DFT results

| Compound | Space group | Case | Functional | Theoretical bandgap energy [eV] |
|---|---|---|---|---|
| monoclinic Au3InGaSb(001) surface | P21/m | 8.1 Å thick | r²SCAN+D3(BJ) | 0.00 |
| hexagonal TiNi2(10-10) surface | P63/mmc | 8.1 Å thick | DFT-HSE06 | 0.00 |